First-principles data

compound & space group & method & cell volume per atom [Å³ per atom] \\
\hline
Ga5Al2P2As5 & R3m & GFN1-xTB (tight binding) & 22.9 \\